Pd3In (Pm-3m) / r²SCAN (remark: without LO-TO splitting) / highest zone-center phonon frequency: 196 cm-1
NaLaS2 (R-3m) / HSE / calculated smallest direct gap: 3.883 eV
TiNb2CN2 (P3m1) / r²SCAN+SOC (remark: doubtful: the cells may be in different spin or electronic states, so their differences needn't come from the stated change) / density of states within about 0.2 eV of the Fermi level: 0.448 states/eV per atom
ScHfMo4 (F-43m), pressurized to 10 GPa / r²SCAN (remark: without LO-TO splitting) / highest zone-center phonon frequency: 354 cm-1
CsRbLa2O4 (P-6m2) / GGA-PBEsol / static dielectric constant: 19
NaAgPtBr6 (P312) / SevenNet-0 (machine-learned potential) / shear modulus (Hill average): 5.50 GPa / Young's modulus (Hill average): 14.91 GPa / elastic constant C11: 29.14 GPa / elastic constant C12: 18.32 GPa / elastic constant C13: 10.48 GPa / elastic constant C33: 21.46 GPa
CdSiF6 (R-3) / SevenNet-0 (machine-learned potential) / lowest optical phonon at the zone centre (negative if imaginary): 97.65 cm⁻¹
VRh2Ir (Ama2) / vdW-DF3-opt2 / formation energy: -0.4 eV/atom
SrSn2 (I4_1/amd) / r²SCAN / density of states within about 0.2 eV of the Fermi level: 0.413 states/eV per atom / Drude plasma energy (mean over directions): 3.924 eV / Drude plasma energy (in the basal plane): 3.685 eV / Drude plasma energy (along c): 4.362 eV / resistivity times mean free path, ρλ (mean over directions): 23.37 10⁻¹⁶ Ω m² / resistivity times mean free path, ρλ (in the basal plane): 25.31 10⁻¹⁶ Ω m²
Ca2TiPtO6 (I4/m) / LAK (remark: doubtful) / hole mass (harmonic mean over directions): 1.901 m_e
2H-tungsten(IV) telluride, uniaxial strain ∥ [0001]: -0.8% / r²SCAN+rVV10 / lattice constant a: 3.541 Å / lattice constant c: 14.10 Å / density: 9.523 g/cm³ / mean distance to the nearest neighbour: 2.722 Å / shortest distance from Te to its first shell of neighbours: 2.722 Å / longest distance from Te to its first shell of neighbours: 2.722 Å; vs experiment: unstrained WTe2 (orthorhombic, Pmn21): density = 9.43 g/cm³ (298 K)
SbO2At (Cmcm), (001) plane strained biaxially by -2% / optB88-vdW (remark: doubtful: it relaxed to a cell whose proportions differ from the given one's by over 8%) / density of states within about 0.2 eV of the Fermi level: 0.553 states/eV per atom / energy relative to the unstrained cell: 6.739 meV/atom / mean in-plane stress, positive in tension: -2.203 GPa